Calculated properties

Within r2SCAN meta-GGA, O vacancy with added N near the amorphous SiO2/amorphous InGaZnO4 interface (model 2) (within non-crystalline InGaZnO4, 1.2 Å from interface no. 1) (remark: one site in one model; the glass itself may hold the carrier; the defect moves or rebonds away from this site; includes a wider rearrangement of the stack; an unsure charge correction; its depth differs with its charge; the same calculation in HSE06 missed its lab check) is found to have a (+5/+4) charge transition level above the VBM of amorphous InGaZnO4 of 0.71 eV.